Crystal  Symmetry  Case  Functional  Remark  Result
MnKCl3  No. 2  neutral Mn vacancy defect, simulation box of 30 atoms  HISS  -  theoretical maximum gap around the Fermi energy 2.375 eV; theoretical E_gap (HOMO-LUMO) 1.901 eV; M_tot per cell 3 μB; largest on-site spin moment 4.514 μB
Ga3Rh2Sr2  No. 12  Ru-for-Rh substitution, 1/8 substitution  LDA  doubtful: it includes the strain energy of another functional's geometry  substitutional energy 1.13 eV
GaZn2CaSi  No. 119  -  r2SCAN  -  cell length a 4.059 Å; c-axis lattice parameter 11.06 Å; mass density 4.893 g cm⁻³; mean nearest-neighbor separation 2.618 Å; shortest interatomic distance 2.434 Å
Sc2Co2Si  Immm  -  MACE-MPA-0 (machine-learned potential)  -  VRH shear modulus G 43.69 GPa; polycrystalline Young's modulus (Hill) 116.3 GPa; Poisson's ratio (Voigt–Reuss–Hill average) 0.332; polycrystalline longitudinal sound velocity 5.772 km/s; transverse sound velocity vt of the polycrystalline aggregate 2.898 km/s; elastic Debye temperature θD 391.9 K